Simulation summary

* an extra K atom in amorphous Ta75Si25, relaxed from the largest voids, mean over sites: r2SCAN (remark: a learned potential made the glass) Q_B(K) at the TS of the lowest-E_a hop 0.41 e, Bader atomic volume of K at the saddle point of the lowest-barrier jump 13.7 Å3, magnetic moment of K at the saddle point of the jump with the lowest migration barrier 0 Bohr magnetons, closest-atom distance from K at the transition state of the lowest-barrier diffusion hop 2.55 Å